Calculated properties

formula & space group & system & method & remark & result \\
\hline
monoclinic zirconia & P21/c, #14 & zirconium vacancy, spin magnetic moments of 0 and 1 μB in charge states -2 and -3, respectively, metastable in charge state -2 & HISS & one charge is never the lowest (negative U) & ΔQ (-2/-3) 5.60 amu^½ Å; largest atomic displacement between the -2 and -3 charge states 1.01 Å \\
α-quartz SiO2 & P3221 & interstitial Si, net spin 0 μB at charge +4 and 1 μB at charge +3, in a metastable form at charge +3 & r²SCAN & one charge is never the lowest (negative U); an unsure charge correction & ΔQ (+4/+3) 7.17 amu^½ Å; largest atomic displacement between the +4 and +3 charge states 0.65 Å \\
4H-silicon carbide & - & copper at the silicon position, at a hexagonal (h) Si lattice site, total spin moment 1 μB in the -2 charge state and 0 μB in the -3 charge state & r²SCAN & - & ΔQ (-2/-3) 0.53 amu^½ Å; largest atomic displacement between the -2 and -3 charge states 0.04 Å \\
diamond-cubic Ge & Fd-3m & Rh on Ge's site, net spin 1 μB at charge 0 and 0 μB at charge -1 & HSE06 & - & ΔQ (0/-1) 3.73 amu^½ Å; largest atomic displacement between the 0 and -1 charge states 0.17 Å \\
H interstitial at SiO2/4H-SiC interfaces on the two polar faces & - & 4.1 Å into the amorphous SiO2 from interface 2, the C face, (000-1), of 4H-SiC against SiO2, bonded to 1 O at charge +1, bonded to 1 Si at charge -1 & HSE06 & one site in one model; this method missed its lab check; includes rebonding & ΔQ (+1/-1) 6.0 amu^½ Å \\
hexagonal gallium nitride & - & antimony at the gallium position, M_tot = 0 μ_B at q = +2, M_tot = 1 μ_B at q = +1 & r²SCAN & - & ΔQ (+2/+1) 1.11 amu^½ Å; largest atomic displacement between the +2 and +1 charge states 0.14 Å \\
diamond cubic Si & Fd-3m & interstitial Sc, net spin 0 μB at charge +3 and 1 μB at charge +2 & HISS & - & ΔQ (+3/+2) 0.74 amu^½ Å; largest atomic displacement between the +3 and +2 charge states 0.05 Å \\
monoclinic hafnium oxide & P21/c, #14 & defect pair of a hydrogen interstitial defect and a nitrogen interstitial defect, spin magnetic moments of 1 and 0 μB in charge states -1 and -2, respectively, metastable in charge state -2 & DD-r2SCAN & one charge is never the lowest (negative U); the same atoms are lower as another defect & ΔQ (-1/-2) 3.87 amu^½ Å; largest atomic displacement between the -1 and -2 charge states 0.29 Å \\
beta-gallium oxide & C2/m, #12 & gallium vacancy, Ga site, CN = 4 (O), d_avg = 1.84 Å, M = 2 μB (q = -1), 1 μB (q = -2), metastable at q = -2 & DD-r2SCAN & one charge is never the lowest (negative U) & ΔQ (-1/-2) 2.54 amu^½ Å; largest atomic displacement between the -1 and -2 charge states 0.20 Å \\
β-silicon nitride & - & gallium at the silicon position, M_tot = 1 μ_B at q = 0, M_tot = 0 μ_B at q = -1 & r²SCAN & - & ΔQ (0/-1) 0.87 amu^½ Å; largest atomic displacement between the 0 and -1 charge states 0.07 Å \\
InGaZnO4 & P2/m & N on O's site next to a vacancy of O, with its cations ordered, on the O site with 2 Ga + 2 Zn neighbours at a mean 1.99 Å and the O site with 2 Ga + 2 Zn neighbours at a mean 2.03 Å, net spin 1 μB at charge 0 and 0 μB at charge -1 & r²SCAN & one charge is never the lowest (negative U); one charge would lose its carrier to a band & ΔQ (0/-1) 4.23 amu^½ Å; largest atomic displacement between the 0 and -1 charge states 0.32 Å \\
2H-aluminum nitride & - & zirconium at the aluminum position, M_tot = 1 μ_B at q = 0, M_tot = 2 μ_B at q = -1 & HSE06 & - & ΔQ (0/-1) 1.63 amu^½ Å; largest atomic displacement between the 0 and -1 charge states 0.14 Å \\